{"formula": "second intermediate in the aqueous cleavage of the Si-N bond of Si(OH)3-NH2 (a cluster model of silicon nitride) by F⁻", "case": "2 further explicit waters, etchant at 1 mol/L, associative path; at this point: adduct", "xc": "ωB97M-V/SMD//B3LYP-D4", "WBI of the Si–N bond to the leaving group": 0.41, "IAO charge on the central Si atom [e]": 1.89, "q_IAO(leaving N) [e]": -0.78, "Wiberg bond index (WBI) for the new Si-F bond": 0.49}
{"formula": "fourth transition state in the aqueous cleavage of the Si-N bond of Si(NH2)3-NH2 (a cluster model of silicon nitride) by water (helped by H2SO4)", "case": "3 further explicit waters, etchant at 1 mol/L, its parts already together, associative path; at this point: Si-N breaks", "xc": "ωB97M-V/SMD//B3LYP-D4", "WBI of the Si–N bond to the leaving group": 0.07, "IAO charge on the central Si atom [e]": 1.85, "q_IAO(leaving N) [e]": -0.88}
{"formula": "third transition state in the aqueous cleavage of the Si-N bond of Si(NH2)3-N(CH3)2 (a cluster model of SiCN) by water (helped by H3PO4)", "case": "3 further explicit waters, etchant at 1 mol/L, associative path; at this point: Si-O forms and H transfer", "xc": "ωB97M-V/SMD//B3LYP-D4", "WBI of the Si–N bond to the leaving group": 0.47, "IAO charge on the central Si atom [e]": 1.71, "q_IAO(leaving N) [e]": -0.47, "Wiberg bond index of the forming Si–O bond": 0.18}
{"formula": "first-formed intermediate of the etch step in which aqueous OH⁻ breaks the Si-N linkage of the silicon nitride model compound Si(OH)₃-NH₂", "case": "3 further explicit waters, etchant at 1 mol/L, associative path; at this point: adduct", "xc": "ωB97M-V/SMD//B3LYP-D4", "WBI of the Si–N bond to the leaving group": 0.71, "IAO charge on the central Si atom [e]": 1.82, "q_IAO(leaving N) [e]": -1.01}
{"formula": "Si(NH₂)(OH)₂-NHSiH₃ cluster model of silicon nitride at the third transition state of Si–N cleavage by HF(aq)", "case": "3 further explicit waters, etchant at 1 mol/L, associative path; at this point: 2 H transfers", "xc": "ωB97M-V/SMD//B3LYP-D4", "WBI of the Si–N bond to the leaving group": 0.45, "IAO charge on the central Si atom [e]": 1.88, "q_IAO(leaving N) [e]": -0.94}
{"formula": "second transition state in the aqueous cleavage of the Si-N bond of Si(NHSiH3)2F-NHSiH3 (a cluster model of silicon nitride) by HF with H3PO4", "case": "3 further explicit waters, etchant at 1 mol/L, its parts already together, associative path; at this point: 2 H transfers", "xc": "ωB97M-V/SMD//B3LYP-D4", "WBI of the Si–N bond to the leaving group": 0.55, "IAO charge on the central Si atom [e]": 1.85, "q_IAO(leaving N) [e]": -0.95}
{"formula": "second transition state in the aqueous cleavage of the Si-N bond of Si(OSiH3)(NH2)2-NHSiH3 (a cluster model of silicon oxynitride) by acid hydrolysis with H3O⁺", "case": "3 further explicit waters, etchant at 1 mol/L, associative path; at this point: H transfer", "xc": "ωB97M-V/SMD//B3LYP-D4", "WBI of the Si–N bond to the leaving group": 0.78, "IAO charge on the central Si atom [e]": 1.76, "q_IAO(leaving N) [e]": -1.18}
{"formula": "transition state of the second step of aqueous silicon–nitrogen bond cleavage by OH⁻ in the silicon nitride model compound Si(NH₂)₂F–NHSiH₃", "case": "no further explicit waters, etchant at 1 mol/L, associative path; at this point: Si-N breaks and H transfer", "xc": "ωB97M-V/SMD//B3LYP-D4", "WBI of the Si–N bond to the leaving group": 0.15, "IAO charge on the central Si atom [e]": 1.86, "q_IAO(leaving N) [e]": -1.25}
{"formula": "sixth transition state in the aqueous cleavage of the Si-N bond of Si(NH2)2F-NHSiH3 (a cluster model of silicon nitride) by HF2⁻", "case": "4 further explicit waters, etchant at 1 mol/L, associative path; at this point: Si-N breaks", "xc": "ωB97M-V/SMD//B3LYP-D4", "WBI of the Si–N bond to the leaving group": 0.13, "IAO charge on the central Si atom [e]": 1.88, "q_IAO(leaving N) [e]": -0.99}
{"formula": "second intermediate in the aqueous cleavage of the Si-N bond of Si(NH2)(OH)2-NH2 (a cluster model of silicon nitride) by HF with H3O⁺", "case": "3 further explicit waters, etchant at 1 mol/L, its parts already together, associative path; at this point: adduct", "xc": "ωB97M-V/SMD//B3LYP-D4", "WBI of the Si–N bond to the leaving group": 0.46, "IAO charge on the central Si atom [e]": 1.85, "q_IAO(leaving N) [e]": -0.77}
{"formula": "first intermediate in the aqueous cleavage of the Si-N bond of Si(NH2)2F-NHSiH3 (a cluster model of silicon nitride) by F⁻", "case": "4 further explicit waters, etchant at 1 mol/L, associative path; at this point: adduct", "xc": "ωB97M-V/SMD//B3LYP-D4", "WBI of the Si–N bond to the leaving group": 0.70, "IAO charge on the central Si atom [e]": 1.77, "q_IAO(leaving N) [e]": -1.17, "Wiberg bond index (WBI) for the new Si-O bond": 0.44}
{"formula": "second intermediate in the HF-assisted hydrolysis of the Si–N bond of Si(NH₂)₂F-NHSiH₃ (silicon nitride cluster model) in aqueous solution", "case": "3 further explicit waters, etchant at 1 mol/L, associative path; at this point: adduct", "xc": "ωB97M-V/SMD//B3LYP-D4", "WBI of the Si–N bond to the leaving group": 0.76, "IAO charge on the central Si atom [e]": 1.81, "q_IAO(leaving N) [e]": -1.19, "Wiberg bond index (WBI) for the new Si-O bond": 0.67}
{"formula": "first transition state in the aqueous cleavage of the Si-N bond of Si(NHSiH3)3-NH2 (a cluster model of silicon nitride) by water (helped by NH4⁺)", "case": "3 further explicit waters, etchant at 1 mol/L, associative path; at this point: Si-O forms and H transfer", "xc": "ωB97M-V/SMD//B3LYP-D4", "remark": "the vibrations don't confirm a saddle", "WBI of the Si–N bond to the leaving group": 0.54, "IAO charge on the central Si atom [e]": 1.74, "q_IAO(leaving N) [e]": -0.78, "Wiberg bond index of the forming Si–O bond": 0.11}
{"formula": "the second transition state in the aqueous cleavage of the Si-N bond of Si(OH)3-N(SiH3)2 (a cluster model of silicon nitride) by HF2⁻", "case": "3 further explicit waters, etchant at 1 mol/L, associative path; at this point: H transfer", "xc": "ωB97M-V/SMD//B3LYP-D4", "WBI of the Si–N bond to the leaving group": 0.48, "IAO charge on the central Si atom [e]": 1.86, "q_IAO(leaving N) [e]": -1.26}
{"formula": "fourth intermediate in the aqueous cleavage of the Si-N bond of Si(NH2)3-N(CH3)SiH3 (a cluster model of SiCN) by acid hydrolysis with H3O⁺", "case": "3 further explicit waters, etchant at 1 mol/L, associative path; at this point: adduct", "xc": "ωB97M-V/SMD//B3LYP-D4", "WBI of the Si–N bond to the leaving group": 0.65, "IAO charge on the central Si atom [e]": 1.72, "q_IAO(leaving N) [e]": -1.01}
{"formula": "intermediate 2 of the Si(NHSiH₃)₂F-NHSiH₃ + HF reaction (Si–N cleavage, aqueous, silicon nitride cluster model)", "case": "3 further explicit waters, etchant at 1 mol/L, associative path; at this point: adduct", "xc": "ωB97M-V/SMD//B3LYP-D4", "WBI of the Si–N bond to the leaving group": 0.52, "IAO charge on the central Si atom [e]": 1.83, "q_IAO(leaving N) [e]": -0.95}